Simulation summary

Crystal; Case; Theory; Remark; Shortest cell edge in the pseudocubic setting [Å]; Intermediate pseudocubic lattice parameter [Å]; Pseudocubic long-axis length [Å]
(Si, Ti)-codoped t-HfO₂ (P42/nmc) with dopants on 6.25% and 6.25% of cation sites, respectively; fully relaxed, single Hf₂₈Si₂Ti₂O₆₄ SQS; r²SCAN+rVV10; "not checked against measurements; the tetragonal cell is distorted, and is tetragonal only on average"; 5.004; 5.016; 5.226